First-principles data

Q: What does PBEsol on r2SCAN geometries give for rhodium diffusion by exchange with a vacancy in WSi2 in #139 (W-site substitutional–vacancy pair, vacancy also on the W site) (remark: the same calculation in r2SCAN missed its lab check; may not be converged with the cell's size; an upper bound)?
A: The activation energy of diffusion at a fixed vacancy concentration is 6.45 eV.

Task: estimate the r2SCAN result for Pd migration by the vacancy mechanism in IrO2 in P42/mnm (on Ir's site, paired with a vacancy of Ir) (remark: this method missed its lab check; a structure wasn't relaxed in its final electronic state).
Answer: activation energy of diffusion at a fixed vacancy concentration 4.50 eV

Task: estimate the r2SCAN result for platinum diffusion by exchange with a vacancy in IrSi in #62 (replacing iridium, paired with an iridium vacancy, b the shortest and c the longest axis) (remark: this method missed its lab check; an upper bound).
Answer: activation energy of diffusion at a fixed vacancy concentration 3.05 eV

Q: What does optB86b-vdW on r2SCAN geometries give for gold diffusion by exchange with a vacancy in Ru2Al3 in #139 (initial configuration Au on Al site plus V(Al), ground-state pair has Au shifted to the Ru site) (remark: the same calculation in r2SCAN missed its lab check; an upper bound)?
A: The activation energy of diffusion at a fixed vacancy concentration is 0.74 eV.

Q: What does optB86b-vdW on r2SCAN geometries give for bismuth diffusion by exchange with a vacancy in ZrN in #225 (Zr-site substitutional–vacancy pair, vacancy also on the Zr site) (remark: the same calculation in r2SCAN missed its lab check)?
A: The activation energy of diffusion at a fixed vacancy concentration is 3.98 eV.

Q: What does PBEsol on r2SCAN geometries give for Hf migration by the vacancy mechanism in RuTi in Pm-3m (starting from Hf on Ru's site and a vacancy of Ru, whose lowest pair has Hf moved to Ti's site) (remark: the same calculation in r2SCAN missed its lab check; a structure wasn't relaxed in its final electronic state; may not be converged with the cell's size; an upper bound)?
A: The activation energy of diffusion at a fixed vacancy concentration is 3.74 eV.

Task: estimate the PBEsol on r2SCAN geometries result for nickel diffusion by exchange with a vacancy in ScAl in #221 (Sc-site substitutional–vacancy pair, vacancy also on the Sc site) (remark: the same calculation in r2SCAN missed its lab check; the whole cell distorts, so it may depend on the cell's size; may not be converged with the cell's size; an upper bound).
Answer: activation energy of diffusion at a fixed vacancy concentration 1.72 eV

Q: What does optB86b-vdW on r2SCAN geometries give for rhenium diffusion by exchange with a vacancy in NbC in #225 (Nb-site substitutional–vacancy pair, vacancy also on the Nb site) (remark: the same calculation in r2SCAN missed its lab check)?
A: The activation energy of diffusion at a fixed vacancy concentration is 4.30 eV.

Q: What does RPBE on r2SCAN geometries give for silver diffusion by exchange with a vacancy in Ti2AlN in #194 (Al-site substitutional–vacancy pair, vacancy also on the Al site) (remark: the same calculation in r2SCAN missed its lab check)?
A: The activation energy of diffusion at a fixed vacancy concentration is 0.73 eV.

Task: estimate the RPBE on r2SCAN geometries result for V migration by the vacancy mechanism in Ni2Al3 in P-3m1 (on Ni's site, paired with a vacancy of Ni) (remark: the same calculation in r2SCAN missed its lab check; an upper bound).
Answer: activation energy of diffusion at a fixed vacancy concentration 1.55 eV

Task: estimate the r2SCAN result for lanthanum diffusion by exchange with a vacancy in NbB2 in #191 (Nb-site substitutional–vacancy pair, vacancy also on the Nb site) (remark: this method missed its lab check; the ideal crystal is unstable in this method).
Answer: activation energy of diffusion at a fixed vacancy concentration 5.62 eV

Q: What does r2SCAN give for lithium diffusion by exchange with a vacancy in RhSi in #62 (replacing silicon, paired with a silicon vacancy, b the shortest and c the longest axis) (remark: this method missed its lab check)?
A: The activation energy of diffusion at a fixed vacancy concentration is 0.54 eV.

Q: What does r2SCAN give for gold diffusion by exchange with a vacancy in Ta2AlC in #194 (Al-site substitutional–vacancy pair, vacancy also on the Al site) (remark: this method missed its lab check)?
A: The activation energy of diffusion at a fixed vacancy concentration is 0.74 eV.

Task: estimate the RPBE on r2SCAN geometries result for rhodium diffusion by exchange with a vacancy in TiC in #225 (C-site substitutional–vacancy pair, vacancy also on the C site) (remark: the same calculation in r2SCAN missed its lab check).
Answer: activation energy of diffusion at a fixed vacancy concentration 1.88 eV

Task: estimate the optB86b-vdW on r2SCAN geometries result for rhodium diffusion by exchange with a vacancy in TiB2 in #191 (Ti-site substitutional–vacancy pair, vacancy also on the Ti site) (remark: the same calculation in r2SCAN missed its lab check; may not be converged with the cell's size).
Answer: activation energy of diffusion at a fixed vacancy concentration 4.77 eV

Task: estimate the optB86b-vdW on r2SCAN geometries result for Rh migration by the vacancy mechanism in Ti3SiC2 in P63/mmc (on Si's site, paired with a vacancy of Si) (remark: the same calculation in r2SCAN missed its lab check; a lower path may be missing).
Answer: activation energy of diffusion at a fixed vacancy concentration 0.77 eV

Q: What does RPBE on r2SCAN geometries give for Sc migration by the vacancy mechanism in ZrB2 in P6/mmm (on Zr's site, paired with a vacancy of Zr) (remark: the same calculation in r2SCAN missed its lab check; may not be converged with the cell's size)?
A: The activation energy of diffusion at a fixed vacancy concentration is 5.90 eV.

Q: What does r2SCAN give for cadmium diffusion by exchange with a vacancy in V2N in #162 (replacing vanadium, with a vanadium-site vacancy as its partner) (remark: this method missed its lab check)?
A: The activation energy of diffusion at a fixed vacancy concentration is 2.25 eV.

Task: estimate the RPBE on r2SCAN geometries result for rhenium diffusion by exchange with a vacancy in Mo2C in #60 (substituting for Mo, with an Mo vacancy partner, cell setting a < c < b) (remark: the same calculation in r2SCAN missed its lab check).
Answer: activation energy of diffusion at a fixed vacancy concentration 2.50 eV

Task: estimate the r2SCAN result for rhenium diffusion by exchange with a vacancy in IrAl in #221 (Al-site substitutional–vacancy pair, vacancy also on the Al site) (remark: this method missed its lab check; the ideal crystal is unstable in this method; an upper bound).
Answer: activation energy of diffusion at a fixed vacancy concentration 2.79 eV

Q: What does PBEsol on r2SCAN geometries give for Cd migration by the vacancy mechanism in VN in P-6m2 (on V's site, paired with a vacancy of V) (remark: the same calculation in r2SCAN missed its lab check; a structure wasn't relaxed in its final electronic state)?
A: The activation energy of diffusion at a fixed vacancy concentration is 2.18 eV.

Task: estimate the r2SCAN result for gallium diffusion by exchange with a vacancy in CoSi2 in #225 (Si-site substitutional–vacancy pair, vacancy also on the Si site) (remark: this method missed its lab check; a structure wasn't relaxed in its final electronic state; a saddle isn't fully relaxed; an upper bound).
Answer: activation energy of diffusion at a fixed vacancy concentration 1.52 eV

Q: What does PBEsol on r2SCAN geometries give for chromium diffusion by exchange with a vacancy in TaSi2 in #180 (Ta-site substitutional–vacancy pair, vacancy also on the Ta site) (remark: the same calculation in r2SCAN missed its lab check; an upper bound; a lower path may be missing)?
A: The activation energy of diffusion at a fixed vacancy concentration is 5.74 eV.

Task: estimate the RPBE on r2SCAN geometries result for Sc migration by the vacancy mechanism in Ta2C in P-3m1 (on Ta's site, paired with a vacancy of Ta) (remark: the same calculation in r2SCAN missed its lab check).
Answer: activation energy of diffusion at a fixed vacancy concentration 3.03 eV